Simulation summary

r2SCAN+rVV10 predicts that the reaction O-H* + HfCl4 → O-HfCl3* + HCl at a full inhibitor layer of butanethiol (bound by BuSH + NH2* → C4H9S* + NH3; 3.8 per nm²), less one molecule per cell, on amine-functionalized monoclinic HfO$_{2}$(001) bearing 3.8 bridging NH$_{2}$ and 3.8 bridging OH groups per square nanometer (1.06 nm² cell) (remark: not checked against measurements; the slab has a lower form) has a reaction energy between isolated reactants and isolated products of -0.16 eV.